Calculated properties

Q: What does ωB97M-V/SMD//B3LYP-D4 give for the aqueous cleavage of the Si-O bond of SiF3-OSi(NH2)3 (a cluster model of silicon oxynitride) by HF with H3O⁺ (3 further explicit waters, etchant at 1 mol/L, its parts already together, associative path) (remark: this method missed its lab check)?
A: The gas-phase electronic contribution to ΔG‡ at 25 °C is 18.7 kJ/mol, the continuum solvation component of the Gibbs free energy barrier at 25 °C is 27.9 kJ/mol, the zero-point correction to the Gibbs free energy barrier at 25 °C is -8.0 kJ/mol, the thermal enthalpy contribution to the Gibbs free energy of activation at 25 °C is -3.5 kJ/mol and the entropic barrier −TΔS‡ at 25 °C is 7.5 kJ/mol.

Q: What does r2SCAN give for a magnesium-for-aluminum substitution (Mg_Al) in Al7 In1 N8 (Cm, no. 8) (an ordered alloy, on the 2a site with 4 N neighbours at a mean 1.91 Å)?
A: The Bader charge of the Mg atom in charge state -1 is 1.69 e.

Q: What does CCSD(T)//ωB97X-D3(BJ) give for the reaction HfClBr3(g) + e⁻ → HfBr3⁻(g) + Cl(g) (remark: not checked against measurements)?
A: The thermochemical threshold at 0 K is 3.69 eV.

Q: What does optB88-vdW//rev-vdW-DF2 give for the reaction C2H4* → 2 CH2* on N-terminated ε-TaN(10-11) (remark: the same calculation in rev-vdW-DF2 missed its lab check)?
A: The energy barrier for the surface reaction from the adsorbed initial state is 1.55 eV and the Ea,app (from the gas-phase reactant) is -0.50 eV.

Q: What does PBEsol ΔSCF on r²SCAN+rVV10 geometries give for a C atom (bonded to H and 2 C; one of 6 alike) of intact adsorbed MgCp2 on clean amorphous InGaZnO4 (coverage 0.86 per nm²) (remark: its lab check passed, but had no case like this; one small patch, and a learned potential made the glass; partly dissociated, with a bond stretched by over 18%; at best metastable, as a reacted form is lower)?
A: The C 1s XPS binding energy referred to the vacuum level of the surface before adsorption and calibrated to a single measured peak is 289.58 eV.

Task: estimate the r2SCAN result for the Si-terminated fluorite NiSi2(111) / 4 atomic planes of hcp Ru(0001) / Si-terminated fluorite NiSi2(111) junction (listed from the bottom up, matched at 7:13:7 surface cells, strained by up to 2.2%, each crystal's close-packed rows turned from the last one's by 5° then 5°, the two leads aligned) (remark: an idealized interface).
Answer: interlayer spacing (between the Ru and the upper NiSi2) 1.88 Å, minimum interatomic distance d_min(Ru–Si) between Ru and the upper NiSi2 slab 2.26 angstrom and minimum interatomic distance d_min(Ru–Ni) between Ru and the upper NiSi2 slab 2.76 angstrom

Task: estimate the ωB97M-V//ωB97X-D3(BJ) result for the gas-phase dissociative electron attachment e⁻ + ZrMeF → ZrF⁻ + CH3 (remark: not checked against measurements; a ground state's spin is unsure).
Answer: thermochemical threshold at 0 K 2.11 eV

Task: estimate the r²SCAN+rVV10 result for an N atom (in a molecule with no bond to the surface; bonded to 2 H and C) of intact adsorbed aniline on CH3-terminated amorphous SiO2 (4.1 Si-CH3 nm⁻²) (coverage 0.69 per nm²) (remark: one small patch, and a learned potential made the glass).
Answer: nitrogen–hydrogen bond length 1.01 angstrom, nitrogen–carbon bond length 1.38 angstrom and z − z(top heavy atom of the adsorbate-free surface) -2.7 angstrom

Q: What does HSE06-D3(BJ)//r²SCAN+rVV10 with a CCSD(T) cluster correction give for the reaction SiCl2(g) → SiCl2* (addition to dangling bonds; the Si atom bridges the two sites) at two bonded surface atoms (bare Si and bare Si) on H-covered Si(110) surface, apart from the reacting sites (1.25 nm² cell) (remark: not checked against measurements)?
A: The E(product) − E(separated reactants) is -2.22 eV.

Q: What does RPBE give for the Au_4 cluster on Ru(0001) with a 1/4 ML (2×2) O overlayer in hcp hollow sites (unreacted with the surface) (remark: the same calculation in r2SCAN+rVV10 missed its lab check; a larger cell may hold a lower, longer shape)?
A: The energy of the heaped or upright form less the flat-lying form is 0.07 eV.

Q: What does HSE06 give for zinc at an interstitial site (Zn_i) in zinc-blende boron nitride (with the pure elements as reservoirs) (remark: a lower state may be missing; the guest may have taken a host atom's site; not converged with the cell's size; not checked against measurements)?
A: The ΔEf(q = -1) with the Fermi energy at the VBM is 19.32 eV and the ΔEf(q = -2) with the Fermi energy at the VBM is 24.23 eV.

Task: estimate the HSE06 result for a phosphorus-site vacancy (V_P) in zinc-blende gallium phosphide (F-43m, no. 216) (charge -2, spin 1/2, about C2 symmetry, nucleus: P with 4 Ga at 2.34 to 2.39 Å, 4.49 Å from the atom with the most spin, mean of 2 alike) (remark: this charge is never the stable one; the isotropic part lacks core polarization).
Answer: ³¹P isotropic hyperfine interaction a_iso 66.8 MHz and anisotropic part of the ³¹P hyperfine tensor, (A∥ − a_iso)/2 7.77 MHz

Task: estimate the r²SCAN+rVV10//rev-vdW-DF2 result for the overall reaction TiF4(g) + 8 SiHCl3(g) = TiSi2(s) + 4 SiCl4(g) + 2 SiF2(g) + 8 HCl(g) (remark: this method missed its lab check, putting depositions too far uphill).
Answer: electronic energy of reaction 9.19 eV, Gibbs free energy of reaction at 200 °C and 1 bar partial pressure of each gas 6.07 eV, Gibbs free energy of reaction at 300 °C and 1 bar partial pressure of each gas 5.46 eV and Gibbs free energy of reaction at 400 °C and 1 bar partial pressure of each gas 4.86 eV

Q: What does RPBE give for the Σ73 (11 5 0)[001] symmetric tilt grain boundary in bcc W (remark: the same calculation in r2SCAN missed its lab check)?
A: The specific grain boundary energy is 2.715 J m⁻².

Task: estimate the HSE06 result for Mo on Ge's site in rutile GeO2 (P42/mnm) (remark: a charge may not be stable).
Answer: lower end of the stable charge-state range -1 e

Q: What does r²SCAN+rVV10//rev-vdW-DF2 give for scission of surface-bound CCHC(O)CHCC into surface-bound CCCHCO and CHC on Mo(110) (remark: the same calculation in rev-vdW-DF2 missed its lab check)?
A: The energy barrier for the surface reaction from the adsorbed initial state is 1.11 eV.